HSE06 ΔSCF on r2SCAN+rVV10 geometries predicts that an N atom (in C16H41N4Nb; bonded to 2 C and Nb) of reacted Nb(NtBu)(NEt2)3 (turned into C16H41N4Nb (with H2 from the slab, on O)) on α-cristobalite SiO$_{2}$(101) surface with 4.9 single silanol groups per nm² (adsorbate coverage of 0.61 per nm²) (remark: its lab check passed, but had no case like this; other products may be lower) has a BE(N 1s) relative to E$_{vac}$ of the surface prior to adsorption (single-line experimental calibration) of 403.88 eV.

PBE0-D3(BJ)/SMD//B3LYP-D4 gives the aqueous cleavage of the Si-N bond of Si(NH2)2-NH in the ring Si(NH2)2NH(SiH2NH) (a cluster model of silicon nitride) by HF (3 further explicit waters, etchant at 1 mol/L, associative path) (remark: this method missed its lab check; the change with temperature is unreliable; probably overstates the barrier, as another protonated group would leave first; ωB97M-V's Si-N barriers are far below those from measured etch rates) a lg(k/s⁻¹) per bond from Eyring theory at 80 °C and c(etchant) = 1 mol/L of 9.7.